formula  space group  case  functional  remark  result
Cu  Fm-3m  free-standing 0.54 nm thick (100) film, 3 atomic layers, 300 K, current along [011]  PBEsol on rescaled r2SCAN geometries  not checked against measurements  conductance per unit width in the ballistic limit 8.98 G₀/nm; G_ballistic/A 1.30 ×10¹⁵ S/m²; (G_bal/A)/(G_bal/A)_bulk 1.10; bulk-normalized conductivity (CRTA, same τ as bulk) 1.04
(0001) face of alpha-quartz SiO2 bearing 9.7 geminal silanols per square nanometer  -  etch step (*O)SiF3 + MeOH(g) → *OH + SiF3(OCH3)(g) (MeOH breaking the last Si-O back bond; once the site has reacted with 1 HF), periodic slab with a lateral area of 1.44 nm²  HSE06-D3(BJ)//r2SCAN+rVV10  -  calculated band gap of the thin slab before the reaction step, including surface states 7.45 eV; slab HOMO energy vs. vacuum before the reaction step -9.12 eV; slab LUMO energy vs. vacuum before the reaction step -1.67 eV; calculated band gap of the thin slab at the transition state, including surface states 7.38 eV; calculated post-step slab gap (thin slab, incl. surface states, free of gaseous products) 7.30 eV; highest occupied energy level of the slab relative to vacuum after the reaction step and removal of any gaseous product -8.53 eV
Ga dangling bond (backed by three N) with added H near the interface of Al2O3 on Al0.25Ga0.75N(0001)  -  at a depth of 0.8 Å in Al0.25Ga0.75N, measured from interface 1 between its Ga face (0001) and Al2O3  hybrid DFT (HSE06)  one site in one model; a lower structure may be missing; the passivant doesn't stay bonded at the defect; the defect moves or rebonds away from this site; not checked against measurements  binding energy (positive if bound) relative to interstitial H 5.0 Å into the Al0.25Ga0.75N (Fermi level at the VBM of Al0.25Ga0.75N) 0.21 eV
Sr3Ti2O7 (Ruddlesden-Popper)  -  (001) film at -3% biaxial strain, space group Ccce, the ideal Ruddlesden-Popper cell's axes a ≤ b, single domain at 0 K and fixed strain  DFT (LDA)  the same calculation in r2SCAN+rVV10 missed its lab check  through-thickness large-signal dielectric constant κ for a ±1 MV/cm field swing 35.1; induced out-of-plane polarisation at a field of 1 MV/cm 3.02 μC/cm²; stored energy density U (E = 1 MV/cm, out of plane) 1.52 J/cm³
amorphous silicon nitride with 20 at.% incorporated H (SiN:H, simulated as Si44N62H26)  -  reaction Si-H + H2 → Si-H + H2 of one molecule with one Si-H bond, at one Si–H bond of length 1.47 Å chosen for an energetically low product, with nearest neighbours 1 H and 3 N for the attacked atom and 1 Si for the leaving atom  PBE0-D3(BJ) on r2SCAN+rVV10 geometries  the glass is a bond-switching model  calculated electronic gap of the cell at k = 0 before the gas molecule enters 5.73 eV; calculated zone-center band gap of the supercell with the intact molecule next to the reaction site 5.87 eV; calculated transition-state band gap at Γ 5.62 eV; calculated product-state energy gap of the cell at the Gamma point 5.73 eV
amorphous HfO2 surface bearing 6.7 OH groups per nm²  -  HfCl4 adsorbed on a full inhibitor layer of trimethoxy(propyl)silane (bound by Si(nPr)(OMe)3 + H* → SiC5H13O2* + CH4O; 2.5 per nm²), less one molecule per cell,, lateral cell area: 1.19 nm²  optB88-vdW//r2SCAN+rVV10  not checked against measurements; includes a rearrangement of the surface; one patch of a glass that a learned potential made  energy of molecular adsorption, with negative values meaning bound -1.79 eV
In2O3 in the Ia-3 structure with 3.12% substitution of In by Lu (9.5×10²⁰ cm⁻³)  -  periodic array of neutral dopants, site beside 6 O, at the undoped r2SCAN lattice, a competing form, moved to the site beside 6 O, site symmetry -3  DFT (r2SCAN)  not checked against measurements  energy relative to the preferred form with site symmetry 2 0.08 eV; average Lu nearest-neighbor distance 2.202 Å; magnitude of the Lu off-centring from the lattice site 0.00 Å
bare Mo(110) slab  -  surface Mo atom (bonded to 10 Mo, and to 2 C of the adsorbate; 0.2 Å above the adsorbate-free surface's top heavy atom; one of 2 alike) beside intact adsorbed tricarbonyl(1,3-cyclohexadiene)ruthenium, coverage = 0.89/nm2  r2SCAN ΔSCF on r2SCAN+rVV10 geometries  its lab check passed, but had no case like this  Mo 3d5/2 XPS peak position on a Fermi-referenced binding-energy scale calibrated with one measured line 227.91 eV; binding energy offset of the molybdenum 3d5/2 photoemission peak from the substrate's own peak 0.01 eV; initial-state component of the Mo 3d5/2 binding energy shift with respect to the substrate line 0.16 eV; screening component of the substrate-referenced molybdenum 3d5/2 binding-energy shift -0.15 eV
heavily doped SiGe (F-43m) with 0.926% substitution of Ge by Al ([Al] = 2.2×10²⁰ cm⁻³)  -  ordered alloy, periodic dopants (q = 0, site sym. -43m), undoped r2SCAN cell  DFT (r2SCAN)  not checked against measurements  average Al nearest-neighbor distance 2.417 Å; magnitude of the Al off-centring from the lattice site 0.00 Å; avg. NN bond length of the replaced host atom (undoped) 2.402 Å
amorphous Al2O3 surface bearing 7.2 OH groups per nm²  -  MoO2Cl2 adsorbed on a full inhibitor layer of methanesulfonic acid (bound by MeSO3H + OH* → CH3SO3* + H2O; 3.6 per nm²), lateral cell area: 1.11 nm²  ωB97M-V//r2SCAN+rVV10  not checked against measurements; one patch of a glass that a learned potential made; the slab has a lower form  energy of molecular adsorption, with negative values meaning bound -0.98 eV
bare Ru(0001) slab  -  C atom (bonded to 3 H and Hf; one of 2 alike) of intact adsorbed HfCp2Me2, coverage = 0.99/nm2  r2SCAN on r2SCAN+rVV10 geometries  at best metastable, as a reacted form is lower  ground-state partial charge on C from Bader analysis -0.46 e
nitrogen substituting for oxygen in amorphous gallium zinc oxide with Ga:Zn = 5:1  -  O site originally coordinated by two Ga (1.84, 1.86 Å) and one Zn (2.03 Å), Fermi level at the CBM, referenced to ½N2 and ½O2  DFT (r2SCAN)  a learned potential made the glass; not checked against measurements, and a related check on crystals missed; one site in one model  E^f (q = +1) 6.18 eV; E^f (q = -1) 3.21 eV
tetragonal (P42/nmc) HfO2 with Ce on 6.25% of the cation sites, the dopants occupying adjacent cation planes in turn, normal to the b axis of the polar phase  -  Hf30Ce2O64 supercell, zero stress  DFT (r2SCAN)  the same calculation in r2SCAN+rVV10 missed its lab check; functionals disagree widely  direction-averaged clamped-strain static permittivity 130.3; lowest principal static dielectric constant at constant strain 18.3; intermediate principal static dielectric constant at constant strain 179.4; maximum principal static dielectric constant, strain-clamped 193.2
amorphous In-Ga-Zn-O (In:Ga:Zn = 1:3:6)  -  O atom (bonded to 1 In, 1 Ga and 2 Zn; 3.47 Å from the defect) at an O vacancy holding one H (charge +1; as H on metal; the missing O was bonded to 2 In, 1 Ga and 1 Zn; nearest metals In at 1.8 Å, Zn at 2.2 Å, Ga at 2.2 Å, In at 2.5 Å and Zn at 3.4 Å)  HSE06 on r2SCAN geometries  such values missed their lab check; a learned potential made the glass; includes a lasting rearrangement of the glass  ¹⁷O quadrupolar coupling constant C_Q -2.70 MHz
gaseous ZrCpMe2  -  name: (cyclopentadienyl)dimethylzirconium  B2GP-PLYP-D3(BJ)//ωB97X-D3(BJ)  not checked against measurements  vertical ionisation energy (VIE) 6.15 eV; ionization energy (adiabatic) 5.88 eV; electron affinity at the fixed neutral geometry 0.30 eV
loss of one H atom from adsorbed CH3C(CH)CH3 to the surface, forming CH3C(C)CH3* and H*, on Si-terminated TaSi2(10-12)  -  -  RPBE//rev-vdW-DF2  -  transition-state energy relative to the adsorbed reactant 1.19 eV
CH3NHCH2_ads on tungsten (110)  -  -  rev-vdW-DF2  this method missed its lab check  formation energy E_f with respect to gaseous CH4, NH3 and H2 0.48 eV
Pca2_1 Hf0.5Zr0.5O2:(Gd,Ce) with 6.25% Gd and 3.12% Ce on the cation sublattice and 1.56% charge-compensating V_O on the O sublattice  -  fully relaxed at zero stress, one Zr15Hf14Gd2CeO63 special quasirandom structure, uniform switching path that exchanges the polar and spacer layers  DFT-PBEsol  the same calculation in r2SCAN+rVV10 missed its lab check; real films switch at far lower fields  forward intrinsic coercive field (maximum-slope estimate from the switching path) 9.9 MV/cm; theoretical intrinsic coercivity from the steepest slope of the polarization-reversal path, backward 6.4 MV/cm
stack of 5 MoS2 monolayers arranged as AbA BaB AcA BaB AbA  -  stacking order: bottom → top, anions: uppercase  r2SCAN+rVV10  not checked against measurements  VB edge position at Γ relative to E_vac on the upper side -5.494 eV; contribution of layer 1 from the bottom to the valence band maximum 4 %; contribution of layer 2 from the bottom to the valence band maximum 24 %; contribution of layer 3 from the bottom to the valence band maximum 44 %; contribution of layer 4 from the bottom to the valence band maximum 24 %; contribution of layer 5 from the bottom to the valence band maximum 4 %
vacant O site near the interface of (001)-oriented monoclinic HfO2 on amorphous SiO2  -  0.2 Å into the monoclinic HfO2 from interface 1, at a site bonded to 2 Hf + 1 Si  DFT (r2SCAN)  one site in one model; one charge is only metastable; a lower electronic state wasn't relaxed; the same calculation in HSE06 missed its lab check  E(-1/-2) − Ev, m-HfO2 4.79 eV
the reaction C2H5* → C2H4* + H* on Si-terminated NiSi2(111)  -  -  r2SCAN+rVV10//rev-vdW-DF2  the same calculation in rev-vdW-DF2 missed its lab check  transition-state energy relative to the adsorbed reactant 1.90 eV
one Ru atom filling a single Al vacancy 4.9 Å beneath the Al/Sc-terminated (111) facet of Al3Sc  -  -  r2SCAN+rVV10 on rescaled rev-vdW-DF2 geometries  the same calculation in rev-vdW-DF2 missed its lab check on pure metals  formation energy of substitutional Ru on the Al site (referenced to the elemental solids) -0.14 eV
reaction C2H3F(g) + e⁻ → CHF(g) + CH2⁻(g)  -  parent molecule: fluoroethylene  PBE0-D3(BJ)//ωB97X-D3(BJ)  not checked against measurements  Eth (thermochemical, 0 K) 6.49 eV
3C-SiC  F-43m  Ga incorporated on the C sublattice, net charge -1 e  DFT-PBEsol  -  isotropic on-site force constant of Ga 22.8 eV/Å²